Calculations on rhombohedral Cd2Sc3InO8 (cadmium scandium indium oxide) in R-3m, no. 166 with WC (remark: doubtful: it includes the strain energy of another functional's geometry) yield a mixing energy relative to CdIn2O4 and CdSc2O4 in the Fd-3m structure of 19.76 meV atom⁻¹.